{"compound": "an O vacancy with added 2 H near the interface of La-doped HfO2/SiO2 on Si(001)", "system": "0.2 Å into the amorphous HfO2 from interface 2, the first interface of SiO2 with HfO2", "method": "HSE06", "remark": "one site in one model; includes a wider rearrangement of the stack; a lower structure may be missing; the passivant doesn't stay bonded at the defect; its depth differs with its charge; not checked against measurements", "E_bind (positive = bound) referenced to 2 H atoms in vacuum, EF = EV of Si [eV]": 4.85}